DFT results

Calculations on the Mg(C) defect in 4H-SiC (polytype 4H, C k-site, charge state +2, 2 unpaired e⁻, Mg relaxed off-site) with HSE06 (partly with r2SCAN force constants) + T-matrix (remark: not checked against measurements; the defect's scattering is probably a little low; a charged defect's resonance can depend on the cell's size; leaves out scattering by the defect's spin or reorientation; from a small supercell, whose images affect the defect strongly) yield a first (lowest) phonon-scattering resonance frequency, from phase shifts, whether sharp or broad of 3.4 THz. Calculations on the Se(Si) defect in Si (charge state +1, 1 unpaired electron) with r2SCAN + T-matrix (remark: not checked against measurements; leaves out scattering by the defect's spin or reorientation) yield a first (lowest) phonon-scattering resonance frequency, from phase shifts, whether sharp or broad of 3.2 THz.